Calculated properties

Task: estimate the HSE06 ΔSCF on r2SCAN+rVV10 geometries result for a surface Zr atom (bonded to 6 O, and to C of the adsorbate; 1.4 Å below the adsorbate-free surface's top heavy atom) beside intact adsorbed GaMe3 on bare ($\bar{1}$11) surface of monoclinic ZrO$_{2}$ (coverage 0.75 per nm²) (remark: its lab check passed, but had no case like this; its calibration, in a metal, may not carry over; less sure for a transition metal in a compound).
Answer: Zr 3d5/2 binding energy (referenced to the vacuum level of the adsorbate-free surface, calibrated to one measured line) 186.98 eV

Q: What does r2SCAN+rVV10 give for the reaction N-H* + TiI4 → N-TiI3* + HI (first ligand exchange) on TiN(111), with a full layer of NH in the places of the next N (0.93 nm² cell) (remark: this method missed its lab check on barriers; a higher saddle may lie on the way; crowded by its periodic images; no saddle was found)?
A: The reaction barrier referenced to the starting point of the path is 1.10 eV.